compound	symmetry	system	functional	remark	result
MgCd3Zn2Se6	P3m1	-	SCAN	-	hole effective mass (harmonic mean over directions) 0.371 mₑ
MoP2 (molybdenum diphosphide)	C2/m, no. 12	-	r²SCAN	-	mean distance between the molybdenum site and the 8 closest atoms 2.526 Å
B4PAsSb2	R3m	-	optB88-vdW	doubtful: it includes the strain energy of another functional's geometry	ΔE_f 0.19 eV per atom
In6P3AsSb2	P3m1, no. 156	-1.5% uniaxial deformation along [1-100], cell otherwise fixed	HSE	-	calculated band gap 0.00 eV